Simulation summary

According to r2SCAN, Tl3BiF6 (C2/m) has a m$_e$* (4° from a*) of 0.59 m₀, an electron effective mass along [010] of 0.82 m₀ and an effective electron mass at 4° to the c direction of 1.2 m₀.
According to r2SCAN, YbMn2As2 (P-3m1) has a volume-normalized absorption cross section of a small nanosphere in water (400–700 nm) of 8.8 μm²/μm³ and a volume-normalized absorption cross section of a small nanosphere in water (700–1350 nm) of 3.6 μm²/μm³.
According to r2SCAN, Al$_4$RhLaSi$_2$ (P4/mmm) has a wavelength of the dip in R(λ) of 410 nm and a reflectivity at the dip wavelength of 49 %.
At the r2SCAN+rVV10 level, FeH$_6$P$_3$O$_6$ (R$\bar{3}$) shows a modulus of elasticity in shear of 19.6 GPa, a Young modulus of 46.5 GPa, a Poisson ratio of 0.19, a density of 2.57 g cm⁻³, a bulk modulus −V(∂P/∂V) of 18.9 GPa and a universal anisotropy factor A$_U$ of 2.8.
At the r2SCAN level, K2Li2GeO4 (P-1) shows a cell volume per atom of 13.9 Å³ per atom.
At the r2SCAN level, Nb$_2$RaF$_{11}$ (Ibam) shows a per-atom electron population of the occupied Nb(4d) states of 2.3, an E$_F$-referenced center of mass of the occupied Nb 4d partial DOS of -7.39 eV, a per-atom electron population of the occupied F(2p) states of 5.6 and an E$_F$-referenced center of mass of the occupied F 2p partial DOS of -6.64 eV.
At the r2SCAN level, LaPd2SiP (I4mm) shows a per-atom electron population of the occupied La(5d) states of 2.2, an E$_F$-referenced center of mass of the occupied La 5d partial DOS of -2.99 eV, a per-atom electron population of the occupied La(4f) states of 0.2, an E$_F$-referenced center of mass of the occupied La 4f partial DOS of -2.34 eV, a per-atom electron population of the occupied Pd(4d) states of 9.3 and an E$_F$-referenced center of mass of the occupied Pd 4d partial DOS of -3.58 eV.
According to HSE06, ScFeBa$_2$AsO$_3$ (P4/nmm) has a calculated electronic band gap of 1.40 eV.